DFT results

(0001) face of beta-Si3N4 carrying 6.0 NH2 sites and 6.0 NH sites per nm², band of the Si-N stretch of NH2 bonded to Hf and Si (one mode per cell) at the reacting site after the step N-Hf(NH2)(NEtMe)2* + NH3 → N-Hf(NH2)2(NEtMe)* + HNEtMe (earlier: Hf(NEtMe)4 binds at N-H and loses NEtMe as HNEtMe, then NH3 replaces the grafted group's NEtMe with NH2, releasing HNEtMe), 1.5 nm² cell by rev-vdW-DF2 (remark: such values missed their lab check in r2SCAN+rVV10; the product may have lower forms) => wave number (harmonic) 769 cm⁻¹
(101) surface of α-cristobalite SiO2 with 4.9 Q³ silanols/nm², band of the O-H stretch of weakly hydrogen-bonded OH bonded to Si and Sn (one mode per cell) at the reacting site after the step Sn-O-H* + HfCl4 → Sn-O-HfCl3* + HCl (earlier: SnCl4 binds at O-H and loses Cl as HCl, then H2O replaces the grafted group's Cl with OH, releasing HCl (three times)), 1.6 nm² cell by rev-vdW-DF2 (remark: such values missed their lab check in r2SCAN+rVV10; the product may have lower forms) => wave number (harmonic) 3357 cm⁻¹
otherwise hydrogen-covered silicon (110) face, band of the bend of GeH bonded to Ge and two Si (2 modes per cell) at the reacting site after the step SiH3CH3(g) → SiH2CH3* + H* (at two bonded surface atoms (bare Ge and bare Ge)), 1.3 nm² cell by DFT-PBEsol (remark: the product may have lower forms) => intensity-weighted mean harmonic frequency 548 cm⁻¹
m-hafnium oxide, (Si(Hf) + La(Hf)) complex, charge -1, C1 symmetry, local vibrational mode: the highest of 3, mainly a stretch of O-Si by HSE06 at r2SCAN's lattice (remark: its lab check passed, but had no case like this; the structure may be metastable in r2SCAN) => wave number within the harmonic approximation 958 cm⁻¹
bixbyite indium oxide, (W(In) + N(O)) complex, charge +2, C1 symmetry, local vibrational mode: the 2nd highest of 6, mostly of atoms other than the defect's N by HSE06 at r2SCAN's lattice (remark: its lab check passed, but had no case like this) => wave number within the harmonic approximation 702 cm⁻¹
wurtzite gallium nitride in P6_3mc, (Si(Ga) + Cd(Ga)) complex, charge 0, C1 symmetry, local vibrational mode: the 2nd highest of 10 found about its light atoms, mainly a stretch of N-Si by HSE06 at r2SCAN's lattice (remark: the defect has a further local mode, which wasn't calculated; may lie within the host's longitudinal optical band) => wave number within the harmonic approximation 787 cm⁻¹
bare Mo(110), band of the bend of CH bonded to two C and two Mo (mixed with the bend of CH bonded to two C and Mo; the 2nd highest in wavenumber of 5 such; 2 modes per cell) at the reacting site after the step C5H5* → C5H4* + H* (earlier: Cp is adsorbed alone), 1.1 nm² cell by DFT-PBEsol (remark: such values missed their lab check in r2SCAN+rVV10; the product may have lower forms) => intensity-weighted mean harmonic frequency 1032 cm⁻¹
amorphous InGaZnO4 with 6.9 OH per nm², band of the O-H stretch of hydrogen-bonded OH bonded to Ga and In (one mode per cell) at the reacting site before the step O-GaMe2* + H2O → O-GaMe(OH)* + CH4 (earlier: GaMe3 binds at O-H and loses Me as CH4), 1.2 nm² cell by rev-vdW-DF2 (remark: such values missed their lab check in r2SCAN+rVV10; one small patch, and a learned potential made the glass) => wave number (harmonic) 3260 cm⁻¹